PBEsol ΔSCF on r2SCAN+rVV10 geometries predicts that a Ti atom (in C7H13N2Ti; bonded to 2 N and 5 C, and to N of the surface) of the adsorbed product of the step N-Ti(C5H5)(NMe2)2* + NH3 → N-Ti(C5H5)(NH2)(NMe2)* + HNMe2 (earlier: TiCp(NMe2)3 binds at N-H and loses NMe2 as HNMe2) on TiN(111), with a full layer of NH in the places of the next N (coverage 1.08 per nm²) (remark: not checked against measurements; an idealized termination; the product may have lower forms; less sure for a transition metal in a compound) has a core-level Ti 2p3/2 binding-energy shift (relative to Ti bonded to 3 N and 5 C in gaseous TiCp(NMe2)3, after adding the adsorbate-free surface's work function) of -2.33 eV.

RPBE ΔSCF on r2SCAN+rVV10 geometries predicts that a surface Ti atom (bonded to 8 Si, and to F of the adsorbate; level with the adsorbate-free surface's top heavy atom) beside intact adsorbed SiF2 on pristine C54 TiSi2(001) (adsorbate coverage of 0.64 per nm²) (remark: its lab check passed, but had no case like this; the thin slab distorts; the surface is metastable, as it has a lower form; a bond of the surface opens) has a core-level Ti 2p3/2 binding-energy shift (relative to the substrate's own line) of 0.63 eV.

HSE06 ΔSCF on r2SCAN+rVV10 geometries gives a surface Ti atom (bonded to 5 O, and to N of the adsorbate; 0.7 Å below the adsorbate-free surface's top heavy atom; one of 2 alike) beside intact adsorbed SiMe2(NMe2)2 on bare, unpassivated (101) surface of the anatase polymorph of TiO2 (adsorbate coverage of 0.86 per nm²) (remark: its lab check passed, but had no case like this; less sure, as electrons probably drifted into a level that the hole pulls down; less sure for a transition metal in a compound) a core-level Ti 2p3/2 binding-energy shift (relative to the substrate's own line) of -0.13 eV.

r2SCAN ΔSCF on r2SCAN+rVV10 geometries predicts that a Ti atom (in Cl3Ti; bonded to 3 Cl, and to 4 W of the surface) of the adsorbed product of the step TiCl4 → TiCl3* + Cl* on bare W(110) slab (adsorbate coverage of 0.88 per nm²) (remark: not checked against measurements; the product may have lower forms; less sure for a transition metal in a compound) has a core-level Ti 2p3/2 binding-energy shift (relative to Ti bonded to 4 Cl in gaseous TiCl4, after adding the adsorbate-free surface's work function) of -5.35 eV, an initial-state part of the Ti 2p3/2 shift (relative to Ti bonded to 4 Cl in gaseous TiCl4, after adding the adsorbate-free surface's work function) of -1.82 eV and a final-state (screening) part of the Ti 2p3/2 shift (relative to Ti bonded to 4 Cl in gaseous TiCl4, after adding the adsorbate-free surface's work function) of -3.53 eV.

PBEsol ΔSCF on r2SCAN+rVV10 geometries gives a Ti atom (bonded to 4 O, and to 2 O of the surface) of intact adsorbed Ti(OMe)4 on amorphous HfO2 surface with OH at an areal density of 6.7 nm⁻² (adsorbate coverage of 0.84 per nm²) (remark: not checked against measurements; one small patch, and a learned potential made the glass; a bond of the surface opens; less sure, as electrons probably drifted into a level that the hole pulls down; less sure for a transition metal in a compound) a core-level Ti 2p3/2 binding-energy shift (relative to Ti bonded to 4 O in gaseous Ti(OMe)4) of -0.41 eV.